Computed values

Mn₂CoAl₃ intermetallic in No. 123 by PET-OMat-S (machine-learned potential) => C44 125.1 GPa, ν_VRH 0.247, longitudinal sound velocity vl (polycrystalline) 7.070 km/s, speed of sound (shear waves, polycrystal) 4.099 km/s, elastic-constant Debye temperature TD 580.8 K
RuCoNi₂ intermetallic in No. 44 by PET-OMat-S (machine-learned potential) => V/N 11.7 A^3/atom
Cr2TiTe2Se2 in Cm, -1.5% uniaxial strain along [100], other dimensions held by SOGGA11 => density of states N(E) averaged over approximately EF ± 0.2 eV 0.617 states/eV per atom, spin polarization near the Fermi level 41.27 %, maximum site-projected spin moment 3.066 μ_B
In1 Po2 Y1 in No. 166 by TM => density of states N(E) averaged over approximately EF ± 0.2 eV 0.130 states/eV per atom
C2 Cu1 N3 in No. 63, +3.6% shear strain between [001] and [100] by r2SCAN+D3(BJ) (remark: doubtful) => directionally averaged hole effective mass (harmonic mean) 1.012 m₀
ZnH2 in P42/mnm, on the lattice of MgH2 by r2SCAN (remark: doubtful) => mean NN distance 1.860 Å
potassium niobium oxide KNbO₃ in No. 38, +1.5% shear strain between [001] and [100] by r2SCAN (remark: doubtful: the cells may differ in a second way, such as a distortion that only some of them made, so their differences needn't come from the stated change) => effective mass of electrons 0.56 m₀
rubidium cesium iodide Rb₄CsI₅ in No. 71 by PET-OMat-S+D3(BJ) (machine-learned potential) (remark: without LO-TO splitting) => highest-frequency Γ mode without LO–TO splitting 87 cm-1
In2 Mn1 S2 Se2 in No. 5, spins 120° spiral by PBEsol => net spin moment 0.00 μ_B/atom
niobium molybdenum telluride NbMoTe₄ in No. 164 by AM05 => calculated electronic band gap 0.00 eV
tungsten titanium tin selenide WTiSn₂Se₈ in No. 12 by PBEsol => V/N 24.6 A^3/atom
C₂H₄FNS in No. 2 by rev-vdW-DF2 => V/N 11.1 A^3/atom
SrPtPb intermetallic in No. 198, +1.5% biaxial strain in the (001) plane by rSCAN => calculated electronic band gap 0.00 eV
C₂₀H₁₆Cl₄Cu₄N₄ in No. 2 by r2SCAN+D3(BJ) => formation energy from the elements -0.14 eV atom⁻¹
H2 I1 Li1 in No. 11, +0.75% biaxial strain in the (001) plane by HSE06+D3(BJ) => calculated Eg^dir 5.841 eV
W2VSe4Te2 in P3m1, -2% biaxial strain in the (0001) plane by rVV10 => density of states N(E) averaged over approximately EF ± 0.2 eV 0.277 states/eV per atom, spin polarization near the Fermi level -38.99 %, maximum site-projected spin moment 0.767 μ_B, mean biaxial stress (tension positive) -3.127 GPa
O4 Si1 Zr1 in No. 47, on the lattice of GeSiO4 by PBEsol => minimum optical phonon frequency ω_min at the Γ point (imaginary modes negative) -363.9 cm-1, mean clamped-ion dielectric constant 4.562, long-wavelength index of refraction (isotropic average) 2.136; vs experimental value: unstrained O4 Si1 Zr1 (phase not stated): electronic permittivity 3.8 (from refractive index squared); unstrained O4 Si1 Zr1 (zircon): refractive index 1.923 (at 589 nm, birefringent)
ytterbium cadmium phosphide YbCd₂P₂ in No. 164 by WC (remark: doubtful: the average over energy may be far from the value at the Fermi level itself, and can even change the other way) => density of states N(E) averaged over approximately EF ± 0.2 eV 0.567 states/eV per atom
cadmium zinc sulfide Cd₄ZnS₅ in No. 119 by PET-MAD-S 1.6 (machine-learned potential) => formation energy from the elements -0.86 eV atom⁻¹
CuTaVO6 in P1 by r2SCAN (remark: not the ground state) => unit-cell parameter a 3.732 Å, cell length b 4.995 Å, lattice parameter c 6.424 Å, ρ_calc 6.237 g cm⁻³, mean NN distance 1.809 Å
Ag₂Sn intermetallic in No. 63, on the lattice of Ag2Al by PET-OMAD-S (machine-learned potential) => Hill-averaged shear modulus GH 41.30 GPa, Young's modulus (Voigt–Reuss–Hill average) 116.2 GPa, ν_VRH 0.406, longitudinal sound velocity vl (polycrystalline) 4.759 km/s, speed of sound (shear waves, polycrystal) 1.891 km/s, elastic-constant Debye temperature TD 253.0 K
Pt2 S3 Se3 Ti1 in No. 156 by HSE06+D3 => V/N 20.7 A^3/atom
yttrium gallium nitride YGaN₂ in No. 156 by SCAN (remark: doubtful) => directionally averaged hole effective mass (harmonic mean) 2.058 m₀
Ti₃Rh₆In₂Sn intermetallic in No. 71 by r2SCAN => ρ_calc 9.911 g cm⁻³, mean NN distance 2.726 Å, unit-cell parameter a 4.194 Å, cell length b 7.051 Å, lattice parameter c 12.57 Å, mean In-site bond distance (CN = 12) 2.818 Å